{"compound": "sodium uranium selenide (Na4USe5)", "space_group": "I4/m, No. 87", "method": "r²SCAN", "magnetic moment [Bohr magnetons per atom]": 0.00}
{"compound": "AgC3N5O5", "space_group": "P2_1/c, No. 14", "method": "HSE06", "calculated bandgap energy [eV]": 2.68}
{"compound": "tantalum cobalt carbide (Ta3Co3C)", "space_group": "Fd-3m, No. 227", "method": "r²SCAN", "density [g/cm^3]": 13.41, "E_compound − E_competing phases [meV per atom]": 57, "cohesive energy [eV atom⁻¹]": 6.82, "total DOS at the Fermi energy [per eV per atom]": 0.95}
{"compound": "thallium tin bromide (Tl6SnBr8)", "space_group": "R-3, No. 148", "system": "(0001) slab", "method": "r²SCAN+rVV10", "valence band maximum below the vacuum level [eV]": 5.50}
{"compound": "barium chromium tungsten oxide (Ba24Cr7WO48)", "space_group": "Cm, No. 8", "method": "r²SCAN", "V/N [Å3/atom]": 20.3}
{"compound": "Pd3Pt2Sb", "space_group": "Cmmm", "system": "(131) surface", "method": "r²SCAN", "meta-GGA (r2SCAN) adsorption energy for *H [eV]": -0.65, "ΔE_CO* (r2SCAN) [eV]": -1.923, "r²SCAN adsorption energy difference ΔE_H − ΔE_CO [eV]": 1.27}
{"compound": "BaO12Pb2S3", "space_group": "P1, No. 1", "system": "(111) slab", "method": "r²SCAN", "E_surf [J/m^2]": 0.39}
{"compound": "W2Ni3Si", "space_group": "P63/mmc", "system": "(10-12) surface", "method": "r²SCAN", "E_surf [J/m^2]": 3.21}